{"formula": "Pb3HfTi2O9", "sg": "P4/mmm", "xc": "PBE+U", "remark": "without LO-TO splitting", "maximum zone-center phonon frequency (no LO-TO splitting) [cm^-1]": 714}
{"formula": "BaCaSn2O6", "sg": "P4/mmm", "xc": "SevenNet-0 (machine-learned potential)", "remark": "without LO-TO splitting", "maximum zone-center phonon frequency (no LO-TO splitting) [cm^-1]": 734}